| Formula | Symmetry | System | Theory | Result |
|---|---|---|---|---|
| Ba3 O9 Ti2 Zr1 | No. 123 | +3% shear strain between [110] and [001] | rigid-ion Morse (force field) | strain-induced change in total energy 4.176 meV per atom; shear stress σ_s 3.295 GPa |
| C7 Ge1 Si8 | No. 6 | +1.2% uniaxial strain along [001] | PBE | cell volume per atom 11.7 Å³ per atom |
| Al1 Mn2 Sb1 | No. 4 | - | PBEsol | near-Fermi-level density of states (DOS, window half-width ≈ 0.2 eV) 0.529 states/eV per atom; spin polarization near the Fermi level -38.88 %; maximum spin magnetic moment on a single atom 2.417 μ_B |
| Mg2 Mn4 S5 Se1 | No. 156 | - | MS2 | theoretical bandgap 1.11 eV |